Calculated properties

r²SCAN predicts that the Ni-Cu compound NiCu₃ (Pmmm, #47) has a highest phonon energy of 35 meV.
PBEsol+SOC predicts that Heusler SnPd₂Sc has a highest phonon energy of 29 meV.